DFT results

Task: estimate the r2SCAN meta-GGA result for an O atom (bonded to 1 In, 1 Ga and 2 Zn at 1.90 to 2.29 Å) in amorphous InGaZnO4 of low density (4.75 g/cm³) (defect-free, quenched sample 8) (remark: such values missed their lab check; a learned potential made the glass).
Answer: ¹⁷O quadrupole coupling constant (C_Q) -2.38 MHz and asymmetry η_Q of the quadrupole coupling tensor 0.74